At the hybrid DFT (HSE06) level, V(N)–O(N) in cubic BN (charge +1, spin 1/2, about Cs symmetry, nucleus: B with 4 N at 1.55 to 1.57 Å, 2.61 Å from the atom with the most spin, mean of 2 alike) (remark: this charge is never the stable one; in a test radical the isotropic part was over 25% off the all-electron value) shows an isotropic hyperfine parameter a for ¹¹B of 5.60 MHz and a b(¹¹B) (A∥ = a + 2b) of 0.67 MHz.